crystal	symmetry	functional	hyperbolic bandwidth [eV]	C*ab	CIE L*	a* (+ red, − green)	b* component in CIE L*a*b* color space	smallest eigenvalue of the plasma frequency tensor [eV]
Rh2KP2	I4/mmm, tetragonal	r²SCAN	0.29	11	66	1	-11	1.01
CuZrSiP	P4/nmm, tetragonal	r²SCAN+rVV10	0.00	4	75	-1	3	2.22
BaCaNi4P4	P4/mmm	r²SCAN	0.00	12	69	-11	4	2.36
Mo2Nb6C7	P4_332, cubic	r²SCAN	0.00	6	80	2	5	3.33